When a neutral Si interstitial in Mg4GeSiO8 (P3m1) (28-atom cell, from the pure elements) is calculated with LDA (remark: doubtful: it includes the strain energy of another functional's geometry), the formation energy is 2.82 eV.

When the neutral point defect V(C) (next to 3 Nb and 3 Ta) in monoclinic NbTaC (P2/m) (24-atom cell, from the pure elements) is calculated with PET-OMat-S (machine-learned potential), the formation energy is 2.70 eV.

When a neutral Mg vacancy in MgAl2 (Cmcm) (36-atom cell, Al-rich) is calculated with r²SCAN (remark: doubtful: it includes the strain energy of another functional's geometry), the formation energy is 0.91 eV.

We ran r2SCAN+rVV10 on the neutral point defect Si(i) in cubic Si5C3 (P-43m) (32-atom cell, C-rich) (remark: doubtful: it includes the strain energy of another functional's geometry) and found that its formation energy is 2.96 eV.

When a neutral Ga vacancy (next to 1 Ga and 3 Se) in InGa3Se3S (P3m1) (32-atom cell, from the pure elements) is calculated with PBEsol+D3 (remark: doubtful: it includes the strain energy of another functional's geometry), the formation energy is 2.44 eV.

We ran MACE-MPA-0 (machine-learned potential) on the neutral point defect V(N) (site 1 of 2) in tetragonal Nb4CN2 (I-4m2) (35-atom cell, from the pure elements) and found that its formation energy is 1.96 eV.

We ran PBEsol on a neutral Si vacancy (site 4 of 5) in CSi5 (P-6m2) (36-atom cell, C-rich) and found that its formation energy is 1.45 eV.

When the neutral point defect S(W) (site 1 of 3) in orthorhombic MoW3S8 (Pmm2) (24-atom cell, from the pure elements) is calculated with PBE (remark: doubtful: it includes the strain energy of another functional's geometry), the formation energy is 6.11 eV.

When a neutral O vacancy (next to 2 Ge and 1 Si) in GeSiO4 (Cmmm) (24-atom cell, from the pure elements) is calculated with r²SCAN, the formation energy is 5.16 eV.

We ran SevenNet-0 (machine-learned potential) on the neutral point defect V(N) in trigonal Zr3CN2 (P-3m1) (24-atom cell, from the pure elements) and found that its formation energy is 3.29 eV.

When the neutral point defect V(Sb) in cubic BSb (F-43m) (32-atom cell, B-rich) is calculated with PBEsol, the formation energy is 6.25 eV.

When the neutral point defect V(Ag) in tetragonal Ag2SrGe2 (I4/mmm) (25-atom cell, from the pure elements) is calculated with r²SCAN, the formation energy is 0.95 eV.

When the neutral point defect V(Ba) in tetragonal Al4Ba (I4/mmm) (45-atom cell, Al-rich) is calculated with r²SCAN (remark: doubtful), the formation energy is 1.81 eV.

When the neutral point defect Si(Ga) in tetragonal GaThSi (I-4m2) (30-atom cell, from the pure elements) is calculated with r²SCAN, the formation energy is 0.12 eV.

We ran SCAN on the neutral point defect V(Sb) (next to 3 Al and 1 Ga) in triclinic Al5GaAs4Sb2 (P1) (24-atom cell, from the pure elements) (remark: doubtful: it includes the strain energy of another functional's geometry) and found that its formation energy is 3.27 eV.

We ran SevenNet-0 (machine-learned potential) on the neutral point defect V(P) in tetragonal Ga4PAs3 (I-42m) (32-atom cell, from the pure elements) (remark: doubtful) and found that its formation energy is 2.76 eV.

When the neutral point defect V(Sn) in orthorhombic SnBr2 (Pnma) (24-atom cell, Br-rich) is calculated with LDA (remark: doubtful: it includes the strain energy of another functional's geometry), the formation energy is -0.35 eV.

We ran SevenNet-l3i5 (machine-learned potential) on the neutral point defect V(F) (site 2 of 5) in orthorhombic CaSr3HF7 (Amm2) (24-atom cell, from the pure elements) and found that its formation energy is 6.33 eV.

We ran PET-MAD-S 1.6 (machine-learned potential) on the neutral point defect V(Mo) in trigonal MoNbCN (P3m1) (36-atom cell, from the pure elements) and found that its formation energy is 1.56 eV.

When the neutral point defect Ge(Bi) (site 2 of 2) in trigonal GeBi4Te7 (P-3m1) (36-atom cell, from the pure elements) is calculated with rVV10 (remark: doubtful: it includes the strain energy of another functional's geometry), the formation energy is 0.55 eV.

We ran r²SCAN on the neutral point defect Pd(Hg) in potarite (HgPd) (P4/mmm) (32-atom cell, Pd-rich) and found that its formation energy is -0.52 eV.

We ran optB88-vdW on a neutral Ga-on-Sb antisite (site 5 of 5) in Ga6PSb5 (P1) (24-atom cell, from the pure elements) (remark: doubtful: it includes the strain energy of another functional's geometry) and found that its formation energy is 0.47 eV.

When the neutral point defect V(Sb) in orthorhombic Al3As2Sb (Imm2) (30-atom cell, from the pure elements) is calculated with PBEsol, the formation energy is 3.03 eV.

When a neutral Ga interstitial in zinc-blende GaP (F-43m) (32-atom cell, P-rich) is calculated with PBE, the formation energy is 4.66 eV.